- hexagonal NbMoCo$_6$ in P-6m2, #187, -2.25% strain along [0001], no Poisson relaxation: LDA (VWN) (remark: doubtful) magnetic moment 0.00 μB/atom
- cubic perovskite KMnF$_3$, ε$_{biax}$ = -1% in the (001) plane: BLYP magnetic moment 0.00 μB/atom
- orthorhombic CoPt$_2$Ni in Pmmm, #47, +3% biaxial strain parallel to (100), zero out-of-plane strain: GGA-PBEsol magnetic moment 0.83 μB/atom
- tetragonal Pb$_2$CoZnS$_4$ in P4/mmm, #123, at 1 GPa: BLYP magnetic moment 0.19 μB/atom
- CrOBr, free-standing 2D crystal, -3% in-plane biaxial strain: optB86b-vdW magnetic moment 1.00 μB/atom
- trigonal NaYMn$_3$O$_8$ in P3m1, #156: r²SCAN magnetic moment 0.69 μB/atom
- cobalt blue (CoAl$_2$O$_4$), ε$_{biax}$ = +3.6% in the (001) plane: PBE+U magnetic moment 0.00 μB/atom
- TiAlO3 in R3c, rhombohedral, uniaxial strain ε = +3% along [1-100]: DFT-LDA magnetic moment 0.20 μB/atom